Computed values

the reaction Ni(CH2CHCH2)2* → Ni(CH2CHCH2)(CH2CHCH)* + H* on Ni-terminated δ-Ni2Si(100) (axes b < a < c) by optB88-vdW//rev-vdW-DF2 (remark: the same calculation in rev-vdW-DF2 missed its lab check) -> activation barrier from the adsorbed reactant 0.62 eV, energy of the transition state relative to the gas-phase reactant -2.10 eV
Hf in place of one Ta atom 1.2 Å below the Si-terminated TaSi2(10-12) surface by RPBE on rescaled rev-vdW-DF2 geometries (remark: the same calculation in rev-vdW-DF2 missed its lab check on pure metals) -> substitution energy (Hf taken from solid Hf, Ta returned to solid Ta) -0.30 eV, segregation energy (from the like site 4.2 Å deep, negative if this site is favored) -0.37 eV